First-principles data

hexagonal HfCo6Ge6 in P6/mmm, uniaxially strained by -1.6% along [1-100] by PBE => D(E) averaged from about 0.4 eV below to about 0.4 eV above EF 0.736 states/eV per atom, strain-induced change in total energy 2.874 meV/atom, applied uniaxial stress (σ > 0 for tension) -4.263 GPa
monoclinic ZrW5N6 in C2/m by PBEsol => D(E) averaged from about 0.4 eV below to about 0.4 eV above EF 0.428 states/eV per atom
cubic BaPb3 in Pm-3m by PBEsol => D(E) averaged from about 0.4 eV below to about 0.4 eV above EF 0.451 states/eV per atom
TaWCrC in P-3m1, P-3m1 order with 17% unlike pairs by PBE => D(E) averaged from about 0.4 eV below to about 0.4 eV above EF 0.844 states/eV per atom, total energy with respect to the P-3m1 configuration with 0% unlike-atom pairs -5.447 meV/atom
cubic chromium monocarbide in Fm-3m by PBEsol => D(E) averaged from about 0.4 eV below to about 0.4 eV above EF 1.043 states/eV per atom
orthorhombic SnSi11 in C222 by WC => D(E) averaged from about 0.4 eV below to about 0.4 eV above EF 0.367 states/eV per atom
trigonal CrTiNbN3 in P-3m1, uniaxially strained by +3.6% along [0001] by WC => D(E) averaged from about 0.4 eV below to about 0.4 eV above EF 0.497 states/eV per atom, near-EF spin polarization 10.81 %, maximum site-projected spin moment 2.133 Bohr magnetons
hexagonal HfZrRe2Si2 in P-62m by PBE => D(E) averaged from about 0.4 eV below to about 0.4 eV above EF 0.262 states/eV per atom, ΔE vs. Amm2 order -0.546 meV/atom
orthorhombic CuInAl in Amm2 by PBEsol => D(E) averaged from about 0.4 eV below to about 0.4 eV above EF 0.343 states/eV per atom
monoclinic ZrMo3Te8 in Pm, uniaxially strained by -1.2% along [001] by r²SCAN => D(E) averaged from about 0.4 eV below to about 0.4 eV above EF 0.472 states/eV per atom
tetragonal MnPd6Ni5 in P4/mmm by PBE => D(E) averaged from about 0.4 eV below to about 0.4 eV above EF 1.366 states/eV per atom, near-EF spin polarization -57.71 %, maximum site-projected spin moment 3.806 Bohr magnetons
tetragonal Hf2TaNbC4 in I4/mmm by PBE => D(E) averaged from about 0.4 eV below to about 0.4 eV above EF 0.283 states/eV per atom
orthorhombic TiHf2VO8 in Pmmm by PBE => D(E) averaged from about 0.4 eV below to about 0.4 eV above EF 0.191 states/eV per atom, near-EF spin polarization 98.49 %, maximum site-projected spin moment 1.149 Bohr magnetons
orthorhombic WMoS3O in Imma by r²SCAN => D(E) averaged from about 0.4 eV below to about 0.4 eV above EF 0.599 states/eV per atom
monoclinic NbVWSe8 in Cm by PBEsol => D(E) averaged from about 0.4 eV below to about 0.4 eV above EF 0.327 states/eV per atom
ScB12 in Fm-3m by rSCAN => D(E) averaged from about 0.4 eV below to about 0.4 eV above EF 0.076 states/eV per atom
orthorhombic PdRu5GeSi5 in Pmm2, at the lattice parameters of PdNi5GeSi5 by PBEsol => D(E) averaged from about 0.4 eV below to about 0.4 eV above EF 0.664 states/eV per atom
cubic cadmium diphosphide in Pa-3 by r²SCAN => D(E) averaged from about 0.4 eV below to about 0.4 eV above EF 0.457 states/eV per atom, relative energy vs. the P43212 polymorph 343.2 meV/atom
hexagonal Mo2Ni3P in P6_3/mmc by r²SCAN => D(E) averaged from about 0.4 eV below to about 0.4 eV above EF 0.805 states/eV per atom
trigonal Co2Ag3Cu11 in P3m1 by PW91 => D(E) averaged from about 0.4 eV below to about 0.4 eV above EF 0.471 states/eV per atom, near-EF spin polarization -34.79 %, maximum site-projected spin moment 1.671 Bohr magnetons
nickelous oxide, ultrathin sheet by PBEsol => D(E) averaged from about 0.4 eV below to about 0.4 eV above EF 0.802 states/eV per atom
Pb3CdTe4 in I4/mmm by r²SCAN => D(E) averaged from about 0.4 eV below to about 0.4 eV above EF 0.199 states/eV per atom, ΔE vs. Imma order 5.508 meV/atom
Cu6S5Se in P3m1 by PBEsol => D(E) averaged from about 0.4 eV below to about 0.4 eV above EF 0.739 states/eV per atom
orthorhombic AlPN2 in Amm2, at the lattice parameters of AlBN2 by PBE+D4 => D(E) averaged from about 0.4 eV below to about 0.4 eV above EF 0.289 states/eV per atom